Relaxed structures from a DFT study of Rh(EtCp)(cod) adsorbed on Rh(111) precovered with 5.7 NH per nm²

They can include metastable forms and reference structures, such as a clean host or a free molecule. Learned potentials proposed many of the starting structures, and made any amorphous part.

A slab (C15H30N9Rh101), relaxed in rev-vdW-DF2 with the first 50 atoms held:
155
Lattice="13.4753 0 0 -6.7377 11.67 0 0 0 30" pbc="T T F"
Rh 0 1.556 6
Rh 2.695 1.556 6
Rh 5.39 1.556 6
Rh 8.085 1.556 6
Rh 10.78 1.556 6
Rh -1.347 3.89 6
Rh 1.348 3.89 6
Rh 4.043 3.89 6
Rh 6.738 3.89 6
Rh 9.433 3.89 6
Rh -2.695 6.224 6
Rh 0 6.224 6
Rh 2.695 6.224 6
Rh 5.39 6.224 6
Rh 8.085 6.224 6
Rh -4.043 8.558 6
Rh -1.347 8.558 6
Rh 1.348 8.558 6
Rh 4.043 8.558 6
Rh 6.738 8.558 6
Rh -5.39 10.892 6
Rh -2.695 10.892 6
Rh 0 10.892 6
Rh 2.695 10.892 6
Rh 5.39 10.892 6
Rh 1.348 0.778 8.2
Rh 4.043 0.778 8.2
Rh 6.738 0.778 8.2
Rh 9.433 0.778 8.2
Rh 12.128 0.778 8.2
Rh 0 3.112 8.2
Rh 2.695 3.112 8.2
Rh 5.39 3.112 8.2
Rh 8.085 3.112 8.2
Rh 10.78 3.112 8.2
Rh -1.347 5.446 8.2
Rh 1.348 5.446 8.2
Rh 4.043 5.446 8.2
Rh 6.738 5.446 8.2
Rh 9.433 5.446 8.2
Rh -2.695 7.78 8.2
Rh 0 7.78 8.2
Rh 2.695 7.78 8.2
Rh 5.39 7.78 8.2
Rh 8.085 7.78 8.2
Rh -4.043 10.114 8.2
Rh -1.347 10.114 8.2
Rh 1.348 10.114 8.2
Rh 4.043 10.114 8.2
Rh 6.738 10.114 8.2
Rh 6.743 2.33 10.335
Rh 12.127 2.331 10.336
Rh 8.088 4.669 10.334
Rh -1.352 7.006 10.337
Rh 4.044 7.007 10.32
Rh -5.388 9.335 10.335
Rh -0.002 9.338 10.334
Rh -4.041 11.664 10.342
Rh 4.045 11.668 10.334
Rh 8.088 0.004 10.391
Rh 1.341 2.325 10.375
Rh 4.047 2.333 10.367
Rh 9.444 2.329 10.427
Rh -0.006 4.67 10.372
Rh 2.699 4.672 10.352
Rh 5.409 4.659 10.404
Rh 10.778 4.663 10.388
Rh -4.041 7.007 10.394
Rh 1.341 7.016 10.387
Rh 6.733 7 10.391
Rh -2.688 9.332 10.431
Rh 2.695 9.335 10.391
Rh 5.393 9.339 10.389
Rh -6.729 11.665 10.427
Rh -1.351 11.665 10.388
Rh 1.376 3.925 12.534
Rh 4.006 3.881 12.521
Rh 8.061 1.543 12.601
Rh 0.006 1.588 12.598
Rh 2.68 1.624 12.609
Rh 5.374 1.569 12.578
Rh -1.357 3.898 12.581
Rh 9.433 3.92 12.598
Rh -2.696 6.235 12.582
Rh 0.026 6.183 12.614
Rh 2.647 6.208 12.621
Rh 5.367 6.226 12.598
Rh 8.064 6.23 12.582
Rh -4.068 8.55 12.605
Rh 4.025 8.54 12.601
Rh 1.344 8.574 12.594
Rh 6.724 8.569 12.579
Rh -2.705 10.93 12.593
Rh -0.017 10.894 12.584
Rh 2.684 10.898 12.582
Rh 5.362 10.874 12.599
Rh 10.741 1.586 12.788
Rh 6.695 3.917 12.789
Rh -1.388 8.577 12.788
Rh -5.434 10.922 12.789
N 2.767 0.113 13.849
N -1.347 6.876 13.848
N 4.01 6.975 13.813
N 6.698 2.221 13.857
N -1.258 2.421 13.861
N 8.168 4.755 13.865
N 8.048 9.232 13.864
N 0.084 9.412 13.859
N 4.008 11.569 13.858
H 2.825 0.144 14.875
H 6.682 2.147 14.883
H -1.201 2.45 14.886
H 8.241 4.79 14.89
H -1.337 6.81 14.874
H 4.034 6.916 14.855
H 8.04 9.16 14.89
H 0.151 9.434 14.884
H 4.009 11.504 14.884
H 3.324 4.633 15.12
H 5.263 9.535 15.212
H 0.947 4.263 15.52
H 6.218 7.431 15.527
H 3.046 8.936 15.49
H 5.944 4.389 15.629
H 1.143 5.983 15.862
C 3.773 4.567 16.112
C 5.063 9.19 16.241
C 0.812 5.029 16.302
C 5.165 4.424 16.389
C 5.752 7.843 16.433
H -0.266 5.099 16.514
C 3.54 9.103 16.463
H 3.138 10.066 16.845
H 5.519 9.937 16.913
Rh 4.519 6.338 17.337
H 2.134 7.599 17.263
C 3.081 4.602 17.366
C 3.158 7.97 17.398
C 1.594 4.686 17.569
H 7.155 6.744 17.637
C 6.3 7.432 17.682
C 5.329 4.263 17.813
H 1.245 3.713 17.962
H 6.271 4.117 18.337
C 4.055 4.372 18.41
H 1.374 5.42 18.364
C 3.746 7.788 18.684
H 4.646 9.745 18.832
H 6.944 9.078 18.946
C 6.223 8.237 18.965
C 4.796 8.737 19.251
H 3.139 7.268 19.434
H 3.836 4.319 19.475
H 6.542 7.579 19.789
H 4.652 8.837 20.338

A slab (C15H30N9Rh101), relaxed in rev-vdW-DF2 with the first 50 atoms held:
155
Lattice="13.4753 0 0 -6.7377 11.67 0 0 0 30" pbc="T T F"
Rh 0 1.556 6
Rh 2.695 1.556 6
Rh 5.39 1.556 6
Rh 8.085 1.556 6
Rh 10.78 1.556 6
Rh -1.347 3.89 6
Rh 1.348 3.89 6
Rh 4.043 3.89 6
Rh 6.738 3.89 6
Rh 9.433 3.89 6
Rh -2.695 6.224 6
Rh 0 6.224 6
Rh 2.695 6.224 6
Rh 5.39 6.224 6
Rh 8.085 6.224 6
Rh -4.043 8.558 6
Rh -1.347 8.558 6
Rh 1.348 8.558 6
Rh 4.043 8.558 6
Rh 6.738 8.558 6
Rh -5.39 10.892 6
Rh -2.695 10.892 6
Rh 0 10.892 6
Rh 2.695 10.892 6
Rh 5.39 10.892 6
Rh 1.348 0.778 8.2
Rh 4.043 0.778 8.2
Rh 6.738 0.778 8.2
Rh 9.433 0.778 8.2
Rh 12.128 0.778 8.2
Rh 0 3.112 8.2
Rh 2.695 3.112 8.2
Rh 5.39 3.112 8.2
Rh 8.085 3.112 8.2
Rh 10.78 3.112 8.2
Rh -1.347 5.446 8.2
Rh 1.348 5.446 8.2
Rh 4.043 5.446 8.2
Rh 6.738 5.446 8.2
Rh 9.433 5.446 8.2
Rh -2.695 7.78 8.2
Rh 0 7.78 8.2
Rh 2.695 7.78 8.2
Rh 5.39 7.78 8.2
Rh 8.085 7.78 8.2
Rh -4.043 10.114 8.2
Rh -1.347 10.114 8.2
Rh 1.348 10.114 8.2
Rh 4.043 10.114 8.2
Rh 6.738 10.114 8.2
Rh 0 0.001 10.334
Rh 6.737 2.335 10.35
Rh 2.683 0.005 10.385
Rh 5.387 0.008 10.37
Rh 10.784 -0.001 10.362
Rh -1.347 2.332 10.385
Rh 1.342 2.329 10.361
Rh 4.049 2.336 10.366
Rh 9.431 2.335 10.355
Rh -2.694 4.671 10.364
Rh -0.001 4.669 10.383
Rh 2.69 4.676 10.363
Rh 5.388 4.664 10.386
Rh 8.083 4.666 10.372
Rh -4.041 7.006 10.355
Rh -1.347 7.005 10.398
Rh 1.34 7.003 10.352
Rh 4.036 7.001 10.371
Rh 6.739 6.997 10.364
Rh -2.713 9.337 10.37
Rh 0.006 9.331 10.357
Rh 2.691 9.331 10.385
Rh 5.389 9.342 10.356
Rh 8.077 9.34 10.396
Rh 1.345 11.668 10.387
Rh 9.423 3.901 12.503
Rh -0.037 1.58 12.607
Rh 2.75 1.558 12.619
Rh 5.41 1.584 12.611
Rh 10.759 1.597 12.602
Rh 1.358 3.834 12.605
Rh -1.34 3.863 12.605
Rh 4.023 3.957 12.618
Rh 6.725 3.952 12.604
Rh 2.678 6.244 12.604
Rh 5.372 6.219 12.629
Rh 8.087 6.192 12.623
Rh 6.712 8.545 12.594
Rh -4.092 8.568 12.616
Rh -1.36 8.623 12.581
Rh 1.382 8.59 12.601
Rh 4.056 8.621 12.621
Rh -5.35 10.892 12.61
Rh -2.725 10.932 12.644
Rh -0.02 10.858 12.595
Rh 2.701 10.884 12.621
Rh 5.401 10.913 12.614
Rh 8.073 1.563 12.712
Rh -2.695 6.239 12.72
Rh 0.002 6.232 12.711
N 0.029 0.012 13.808
N 2.715 3.112 13.848
N 5.372 7.788 13.846
N 9.485 0.764 13.852
N 6.683 2.427 13.854
N -1.351 5.365 13.892
N 9.354 7.041 13.864
N 1.411 7.071 13.855
N -1.375 10.139 13.852
H 0.018 0.021 14.836
H 9.484 0.756 14.892
H 6.639 2.457 14.881
H 2.692 3.117 14.874
H -1.349 5.349 14.919
H 1.48 7.107 14.88
H 9.301 7.069 14.89
H 5.393 7.808 14.872
H -1.338 10.104 14.879
H 9.708 3.212 15.107
H 11.891 2.491 15.254
H 2.185 10.027 15.359
H 6.902 0.11 15.557
H 11.465 0.278 15.933
C 11.401 2.481 16.244
C 10.073 3.252 16.151
C 1.743 10.388 16.289
H 10.216 4.331 16.37
C 0.676 11.309 16.395
C 11.195 1.034 16.683
H 7.977 2.891 16.741
H -1.375 2.977 16.939
C 9.006 2.674 17.058
Rh 9.229 0.589 17.426
C 2.153 10.044 17.625
C 0.431 11.538 17.8
H 2.951 9.347 17.879
C 11.251 0.626 18.048
H 6.39 0.514 18.201
H 4.85 11.27 18.24
C 9.207 2.442 18.452
C 1.304 10.697 18.572
H 10.997 3.633 18.651
H 8.314 2.48 19.086
C 11.462 1.572 19.214
C 10.515 2.783 19.16
H -0.955 1.896 19.269
H 11.268 1.006 20.139
C 1.285 10.457 20.053
H 10.298 3.128 20.183
H 0.496 9.716 20.28
H 2.237 9.98 20.342
H 6.854 0.538 20.643
H 8.612 0.755 20.767
C 7.795 0.034 20.909
H 1.004 11.443 21.975

A slab (C15H30N9Rh101), relaxed in rev-vdW-DF2 with the first 50 atoms held:
155
Lattice="13.4753 0 0 -6.7377 11.67 0 0 0 30" pbc="T T F"
Rh 0 1.556 6
Rh 2.695 1.556 6
Rh 5.39 1.556 6
Rh 8.085 1.556 6
Rh 10.78 1.556 6
Rh -1.347 3.89 6
Rh 1.348 3.89 6
Rh 4.043 3.89 6
Rh 6.738 3.89 6
Rh 9.433 3.89 6
Rh -2.695 6.224 6
Rh 0 6.224 6
Rh 2.695 6.224 6
Rh 5.39 6.224 6
Rh 8.085 6.224 6
Rh -4.043 8.558 6
Rh -1.347 8.558 6
Rh 1.348 8.558 6
Rh 4.043 8.558 6
Rh 6.738 8.558 6
Rh -5.39 10.892 6
Rh -2.695 10.892 6
Rh 0 10.892 6
Rh 2.695 10.892 6
Rh 5.39 10.892 6
Rh 1.348 0.778 8.2
Rh 4.043 0.778 8.2
Rh 6.738 0.778 8.2
Rh 9.433 0.778 8.2
Rh 12.128 0.778 8.2
Rh 0 3.112 8.2
Rh 2.695 3.112 8.2
Rh 5.39 3.112 8.2
Rh 8.085 3.112 8.2
Rh 10.78 3.112 8.2
Rh -1.347 5.446 8.2
Rh 1.348 5.446 8.2
Rh 4.043 5.446 8.2
Rh 6.738 5.446 8.2
Rh 9.433 5.446 8.2
Rh -2.695 7.78 8.2
Rh 0 7.78 8.2
Rh 2.695 7.78 8.2
Rh 5.39 7.78 8.2
Rh 8.085 7.78 8.2
Rh -4.043 10.114 8.2
Rh -1.347 10.114 8.2
Rh 1.348 10.114 8.2
Rh 4.043 10.114 8.2
Rh 6.738 10.114 8.2
Rh 1.342 2.337 10.328
Rh 2.686 9.331 10.342
Rh 0.004 0.002 10.375
Rh 2.688 0.009 10.389
Rh 5.385 0.005 10.375
Rh -1.345 2.331 10.364
Rh 4.032 2.345 10.373
Rh 6.75 2.333 10.369
Rh 9.428 2.319 10.383
Rh -0.013 4.664 10.389
Rh 2.682 4.669 10.356
Rh 5.4 4.672 10.358
Rh 8.091 4.672 10.36
Rh 10.773 4.669 10.37
Rh -4.043 7.005 10.363
Rh -1.352 6.999 10.361
Rh 1.343 6.997 10.388
Rh 4.041 7.008 10.362
Rh 6.759 6.995 10.416
Rh -2.691 9.338 10.378
Rh 0.003 9.345 10.368
Rh 5.385 9.333 10.358
Rh 8.086 9.328 10.365
Rh 1.352 11.665 10.374
Rh 4.041 11.663 10.379
Rh 5.347 1.588 12.515
Rh 8.025 1.501 12.63
Rh 10.792 1.533 12.621
Rh 0.013 1.571 12.61
Rh 2.7 1.606 12.608
Rh -1.376 3.921 12.606
Rh 1.297 3.923 12.611
Rh 4.075 3.901 12.611
Rh 6.726 3.861 12.567
Rh -2.696 6.24 12.588
Rh -0.004 6.195 12.623
Rh 2.696 6.17 12.602
Rh 5.364 6.278 12.624
Rh -1.295 8.571 12.587
Rh 4.017 8.575 12.593
Rh 6.654 8.554 12.622
Rh -2.668 10.927 12.59
Rh 2.705 10.924 12.558
Rh -0.057 10.953 12.612
Rh 5.389 10.956 12.589
Rh 9.427 3.856 12.709
Rh 8.04 6.253 12.724
Rh -4.005 8.582 12.692
Rh 1.351 8.553 12.714
Rh -5.402 10.885 12.733
N 1.343 2.373 13.826
N 2.762 9.415 13.838
N 10.841 3.066 13.875
N 7.983 4.609 13.851
N 4.044 5.445 13.852
N -3.977 7.003 13.861
N -0.051 7.737 13.875
N 6.611 10.098 13.863
N -3.938 10.174 13.878
C 7.745 0.925 14.776
C 0.235 11.328 14.762
H 8.834 0.908 14.916
H 1.315 2.374 14.853
H 10.883 3.066 14.901
H 7.983 4.635 14.88
H 4.008 5.441 14.877
H -3.93 6.958 14.887
H -0.095 7.731 14.902
H 2.853 9.428 14.863
H 6.589 10.094 14.89
H -3.95 10.173 14.907
H 0.742 10.369 14.912
H 3.801 2.309 15.207
C 6.902 1.898 15.483
C -1.016 11.611 15.481
H 7.154 2.947 15.615
H -1.827 10.89 15.59
C 5.604 1.346 15.726
C 4.361 2.073 16.136
H 5.215 4.066 16.325
H 3.721 1.387 16.72
C 4.61 3.361 16.918
Rh 7.095 0.435 17.112
H 3.661 3.859 17.165
H 9.533 1.518 17.454
H 0.381 9.479 17.744
H 5.149 3.159 17.857
H 3.444 10.96 17.994
C 8.892 0.968 18.155
H -1.601 10.722 18.315
H 7.685 2.724 18.401
C 0.521 10.365 18.375
C 7.803 1.68 18.712
C -0.645 11.109 18.69
C 2.802 11.413 18.767
H 2.238 9.364 19.206
C 1.775 10.363 19.238
H 10.217 0.026 19.598
H 5.047 0.966 19.73
C 5.96 0.366 19.88
C 7.162 1.32 20.045
H 1.504 10.533 20.292
H 6.825 2.241 20.545
H 7.919 0.875 20.71
H -0.941 11.458 20.811

A slab (C15H30N9Rh101), relaxed in rev-vdW-DF2 with the first 50 atoms held:
155
Lattice="13.4753 0 0 -6.7377 11.67 0 0 0 30" pbc="T T F"
Rh 0 1.556 6
Rh 2.695 1.556 6
Rh 5.39 1.556 6
Rh 8.085 1.556 6
Rh 10.78 1.556 6
Rh -1.347 3.89 6
Rh 1.348 3.89 6
Rh 4.043 3.89 6
Rh 6.738 3.89 6
Rh 9.433 3.89 6
Rh -2.695 6.224 6
Rh 0 6.224 6
Rh 2.695 6.224 6
Rh 5.39 6.224 6
Rh 8.085 6.224 6
Rh -4.043 8.558 6
Rh -1.347 8.558 6
Rh 1.348 8.558 6
Rh 4.043 8.558 6
Rh 6.738 8.558 6
Rh -5.39 10.892 6
Rh -2.695 10.892 6
Rh 0 10.892 6
Rh 2.695 10.892 6
Rh 5.39 10.892 6
Rh 1.348 0.778 8.2
Rh 4.043 0.778 8.2
Rh 6.738 0.778 8.2
Rh 9.433 0.778 8.2
Rh 12.128 0.778 8.2
Rh 0 3.112 8.2
Rh 2.695 3.112 8.2
Rh 5.39 3.112 8.2
Rh 8.085 3.112 8.2
Rh 10.78 3.112 8.2
Rh -1.347 5.446 8.2
Rh 1.348 5.446 8.2
Rh 4.043 5.446 8.2
Rh 6.738 5.446 8.2
Rh 9.433 5.446 8.2
Rh -2.695 7.78 8.2
Rh 0 7.78 8.2
Rh 2.695 7.78 8.2
Rh 5.39 7.78 8.2
Rh 8.085 7.78 8.2
Rh -4.043 10.114 8.2
Rh -1.347 10.114 8.2
Rh 1.348 10.114 8.2
Rh 4.043 10.114 8.2
Rh 6.738 10.114 8.2
Rh -0.002 0.002 10.332
Rh 2.679 0.006 10.374
Rh 5.389 0.01 10.365
Rh 10.782 0 10.366
Rh 1.341 2.329 10.358
Rh 4.05 2.336 10.363
Rh 6.742 2.336 10.35
Rh 9.431 2.334 10.359
Rh 12.126 2.33 10.389
Rh -2.694 4.672 10.366
Rh -0.002 4.668 10.386
Rh 2.69 4.674 10.361
Rh 5.388 4.663 10.386
Rh 8.085 4.666 10.372
Rh -4.04 7.006 10.355
Rh -1.347 7.007 10.4
Rh 1.339 7.003 10.352
Rh 4.037 7.002 10.368
Rh 6.74 6.997 10.364
Rh -2.713 9.336 10.368
Rh 0.006 9.333 10.363
Rh 2.69 9.332 10.387
Rh 5.389 9.341 10.356
Rh 8.078 9.339 10.397
Rh 1.347 11.669 10.389
Rh 9.425 3.903 12.501
Rh -0.036 1.581 12.608
Rh 2.75 1.56 12.603
Rh 5.415 1.586 12.603
Rh 10.759 1.6 12.616
Rh 1.361 3.833 12.609
Rh -1.34 3.861 12.614
Rh 4.026 3.953 12.621
Rh 6.729 3.951 12.601
Rh 2.688 6.238 12.591
Rh 5.376 6.218 12.627
Rh 8.09 6.192 12.622
Rh 6.713 8.545 12.595
Rh -4.091 8.569 12.621
Rh -1.362 8.629 12.598
Rh 1.385 8.587 12.605
Rh 4.059 8.619 12.619
Rh -5.354 10.893 12.602
Rh -2.725 10.934 12.611
Rh -0.019 10.862 12.607
Rh 2.698 10.879 12.627
Rh 5.401 10.912 12.609
Rh 8.078 1.561 12.726
Rh -2.692 6.241 12.723
Rh 0.004 6.232 12.711
N 0.026 0.013 13.806
N 2.718 3.102 13.846
N 1.432 7.056 13.844
N 5.372 7.787 13.844
N -1.397 10.169 13.845
N 9.489 0.752 13.873
N 6.685 2.43 13.856
N -1.349 5.365 13.894
N 9.354 7.039 13.867
H 0.004 0.032 14.833
H 9.523 0.741 14.899
H 6.648 2.471 14.882
H 2.703 3.073 14.873
H -1.346 5.352 14.921
H 1.524 7.078 14.867
H 9.3 7.053 14.893
H 5.383 7.807 14.87
H -1.449 10.22 14.882
H -4.071 11.177 15.252
H 4.748 1.179 15.371
H -0.625 7.622 15.432
H 0.652 9.529 15.361
H -2.717 8.466 15.989
C 4.168 0.839 16.229
C -3.673 11.628 16.163
C -0.575 8.089 16.43
C 0.485 9.209 16.403
C -1.968 8.605 16.779
H 1.469 8.837 16.758
H 0.501 11.367 16.874
H -0.29 7.292 17.14
C 0.069 10.418 17.219
Rh -2.037 10.637 17.435
C -4.145 11.418 17.506
C 4.393 1.153 17.62
H -4.992 10.793 17.787
H 5.165 1.824 17.995
C -2.457 8.681 18.117
H -3.54 8.568 18.248
C 3.367 0.532 18.414
C -0.29 10.329 18.597
H 0.49 8.338 18.901
H -0.113 11.219 19.21
C -1.648 8.328 19.349
C -0.266 9.003 19.351
H -1.556 7.229 19.459
C 3.075 0.733 19.873
H 2.53 1.687 19.994
H -2.218 8.674 20.227
H -4.361 11.615 20.199
H 0.061 9.173 20.388
H 5.023 1.513 20.489
C 4.3 0.74 20.788
H -1.925 11.438 20.754
H 4.007 0.942 21.828

A slab (C15H30N9Rh101), relaxed in rev-vdW-DF2 with the first 50 atoms held:
155
Lattice="13.4753 0 0 -6.7377 11.67 0 0 0 30" pbc="T T F"
Rh 0 1.556 6
Rh 2.695 1.556 6
Rh 5.39 1.556 6
Rh 8.085 1.556 6
Rh 10.78 1.556 6
Rh -1.347 3.89 6
Rh 1.348 3.89 6
Rh 4.043 3.89 6
Rh 6.738 3.89 6
Rh 9.433 3.89 6
Rh -2.695 6.224 6
Rh 0 6.224 6
Rh 2.695 6.224 6
Rh 5.39 6.224 6
Rh 8.085 6.224 6
Rh -4.043 8.558 6
Rh -1.347 8.558 6
Rh 1.348 8.558 6
Rh 4.043 8.558 6
Rh 6.738 8.558 6
Rh -5.39 10.892 6
Rh -2.695 10.892 6
Rh 0 10.892 6
Rh 2.695 10.892 6
Rh 5.39 10.892 6
Rh 1.348 0.778 8.2
Rh 4.043 0.778 8.2
Rh 6.738 0.778 8.2
Rh 9.433 0.778 8.2
Rh 12.128 0.778 8.2
Rh 0 3.112 8.2
Rh 2.695 3.112 8.2
Rh 5.39 3.112 8.2
Rh 8.085 3.112 8.2
Rh 10.78 3.112 8.2
Rh -1.347 5.446 8.2
Rh 1.348 5.446 8.2
Rh 4.043 5.446 8.2
Rh 6.738 5.446 8.2
Rh 9.433 5.446 8.2
Rh -2.695 7.78 8.2
Rh 0 7.78 8.2
Rh 2.695 7.78 8.2
Rh 5.39 7.78 8.2
Rh 8.085 7.78 8.2
Rh -4.043 10.114 8.2
Rh -1.347 10.114 8.2
Rh 1.348 10.114 8.2
Rh 4.043 10.114 8.2
Rh 6.738 10.114 8.2
Rh 0 0 10.332
Rh 2.683 0.004 10.382
Rh 5.388 0.009 10.373
Rh 10.782 0.001 10.364
Rh 1.341 2.327 10.358
Rh 4.049 2.335 10.367
Rh 6.739 2.335 10.352
Rh 9.432 2.334 10.357
Rh 12.128 2.331 10.39
Rh -2.695 4.672 10.364
Rh -0.004 4.67 10.38
Rh 2.69 4.677 10.36
Rh 5.387 4.664 10.383
Rh 8.084 4.666 10.37
Rh -4.041 7.007 10.354
Rh -1.348 7.007 10.398
Rh 1.34 7.005 10.353
Rh 4.035 7.001 10.371
Rh 6.74 6.996 10.363
Rh -2.712 9.338 10.371
Rh 0.006 9.333 10.361
Rh 2.692 9.332 10.387
Rh 5.389 9.34 10.354
Rh 8.077 9.34 10.396
Rh 1.346 11.667 10.388
Rh 9.425 3.903 12.5
Rh -0.037 1.575 12.608
Rh 2.751 1.552 12.623
Rh 5.418 1.588 12.618
Rh 10.763 1.601 12.615
Rh 1.357 3.832 12.594
Rh -1.339 3.865 12.611
Rh 4.018 3.951 12.614
Rh 6.728 3.956 12.594
Rh 2.678 6.241 12.606
Rh 5.371 6.216 12.628
Rh 8.088 6.193 12.623
Rh 6.712 8.543 12.591
Rh -4.091 8.57 12.616
Rh -1.36 8.626 12.585
Rh 1.384 8.589 12.606
Rh 4.057 8.614 12.621
Rh -5.35 10.89 12.611
Rh -2.724 10.934 12.641
Rh -0.016 10.86 12.604
Rh 2.701 10.877 12.627
Rh 5.396 10.907 12.599
Rh 8.086 1.558 12.713
Rh -2.696 6.242 12.721
Rh 0.002 6.233 12.704
N 6.712 2.435 13.845
N 2.701 3.106 13.837
N 5.376 7.786 13.847
N -6.723 11.668 13.8
N 9.493 0.754 13.87
N -1.35 5.375 13.889
N 9.353 7.044 13.864
N 1.408 7.068 13.855
N -1.376 10.147 13.855
H 6.717 11.659 14.826
H 9.521 0.748 14.896
H 6.703 2.499 14.872
H 2.673 3.141 14.873
H -1.329 5.367 14.917
H 1.462 7.099 14.882
H 9.297 7.072 14.889
H 5.408 7.82 14.872
H -1.355 10.132 14.881
H -0.354 3.111 15.27
H 4.744 3.07 15.379
H 1.297 4.768 15.388
H 4.232 5.685 15.641
H 1.102 1.428 15.917
H 5.687 0.835 15.984
C -0.006 3.231 16.311
C 4.693 3.604 16.324
H 3.978 0.685 16.412
C 1.008 4.369 16.369
C 4.411 4.999 16.471
C 4.999 0.637 16.821
C 0.614 1.908 16.784
H -0.898 3.486 16.908
H -0.165 1.204 17.142
H -1.555 11.279 17.166
H 1.508 6.263 17.27
Rh 2.77 3.904 17.496
C 1.133 5.251 17.483
C 4.857 3.052 17.632
C 1.685 2.116 17.835
H 2.383 1.276 17.931
C 4.511 5.335 17.869
C 5.197 1.627 17.971
H 6.249 1.59 18.308
H 4.372 6.322 18.302
C 4.773 4.142 18.579
H -0.721 5.54 18.579
C 0.305 5.157 18.749
H 4.6 1.312 18.845
H -0.598 3.174 18.932
C 1.552 2.964 18.972
C 0.275 3.726 19.313
H 0.761 5.826 19.496
H 4.876 4.046 19.658
H 2.184 2.72 19.834
H 0.155 3.762 20.406
